Within HSEsol, a nanosheet of chromium(III) chloride (CrCl3) is found to have a largest on-site spin moment of 2.945 μB.
Within PBE, a substitutional Sb impurity at the Ge site (SbGe) in tetragonal CeCu2Ge2 [I4/mmm, no. 139] (1 in every 10 substituted) is found to have a largest on-site spin moment of 0.717 μB.
A sheet of VSnS4 [P2/m] (2 layers) was studied in HSE06, where its largest on-site spin moment equals 1.132 μB.
Within PBE, a (10-10) thin film of zinc oxide (ZnO) (approx. thickness 11 Å, Ni instead of the outermost Zn) is found to have a largest on-site spin moment of 1.490 μB.
Within r2SCAN, a substitutional F impurity at the O site (FO) (site 16 of 16) in triclinic ordered Ba0.75Sr0.25MoO4 [P1, no. 1] (1 in every 32 substituted) (remark: doubtful) is found to have a largest on-site spin moment of 0.405 μB.
In experiments on CoCl2 (rhombohedral, R-3m), the ordered moment is 3.1 μB (for Co, neutron diffraction). trigonal cobalt chloride (CoCl2) [P-3m1, no. 164] was studied in TPSS, where its largest on-site spin moment equals 2.543 μB.
A neutral Sb vacancy in Al3PAsSb [P3m1] (24-atom cell) was studied in TPSS, where its largest on-site spin moment equals 0.072 μB.
Within HSE06@PBE, rhombohedral Li2ReCl6 [R-3, no. 148] is found to have a largest on-site spin moment of 2.198 μB.
Within revPBE, orthorhombic Ni3PtPd2Au2 [Fmm2, no. 42] is found to have a largest on-site spin moment of 0.749 μB.
Within PBEsol, cubic ordered Fe2Al0.5Ga0.5O4 [F-43m, no. 216] is found to have a largest on-site spin moment of 3.643 μB and a mixing energy relative to Fe2AlO4 and Fe2GaO4 in the Fd-3m structure of 0.123 meV per atom.
LaGdO2S [P3m1] was studied in r2SCAN, where its largest on-site spin moment equals 6.758 μB.
Within PBE, a neutral O vacancy (site 1 of 5) in LiHFePO5 [P-1] (36-atom cell) (remark: not the ground state) is found to have a largest on-site spin moment of 3.845 μB.